AgNaB2Se4 (I422, tetragonal), under an applied pressure of 8 GPa by PBEsol -> volume 16.1 Å³ per atom
W2S3Te (P3m1, trigonal), [1-100] axis strained uniaxially by +0.5% by rev-vdW-DF2 -> mean electron mass 0.44 electron masses
NbAlO4 (I-4m2, tetragonal) by PBEsol -> elastic Debye temperature 576.0 K
InGaS2 (R3m) by PBE+D3 -> volume 24.2 Å³ per atom
GaAlAsSb (Pmm2) by PBE (remark: doubtful: the gap is so narrow that the bands may be crossed or inverted) -> calculated band gap 0.11 eV
tetragonal GaAgS2, +3% (001) biaxial strain, out-of-plane dimension fixed by PBE -> energy relative to the unstrained cell 14.87 meV/atom, mean in-plane stress, positive in tension 3.468 GPa
PbGe3Te4 (Cm, monoclinic) by r2SCAN -> calculated band gap 0.68 eV
MoNbS4 (P-6m2, hexagonal), (0001) biaxial strain, ε = +3% by LDA -> density of states at the Fermi level 0.469 states/eV per atom, energy relative to the unstrained cell 25.18 meV/atom, mean in-plane stress, positive in tension 7.393 GPa